DFT results

formula	case	theory	remark	common logarithm of the net per-site reaction rate in s⁻¹ at 150 °C, competition from other reactions ignored	common logarithm of the net per-site reaction rate in s⁻¹ at 250 °C, competition from other reactions ignored	common logarithm of the net per-site reaction rate in s⁻¹ at 350 °C, competition from other reactions ignored
a-HfO₂ (6.7 OH/nm²)	reaction [C6H4N3]* + Hf(NMe2)4 → NMe2* + [C6H4N3]Hf(NMe2)3* (Hf(NMe2)4 = tetrakis(dimethylamido)hafnium) at a full inhibitor layer of benzotriazole (bound by benzotriazole + OH* → C6H4N3* + H2O; 4.2 per nm²), less one molecule per cell,, 1.19 nm² cell, gas at 10 Pa	transition-state theory on rev-vdW-DF2//r2SCAN+rVV10	not checked against measurements; from a constrained structure, not a true saddle; in the adsorbed product the ligand only bridges to the surface; one patch of a glass that a learned potential made; the product can fall back, so it assumes a further step that takes 1 s; the top is only an upper limit; the top may be a constrained point on the way into the layer; the top of the way in, as none of the reaction's own was located; with estimated vibrations	-15.7	-15.1	-16.0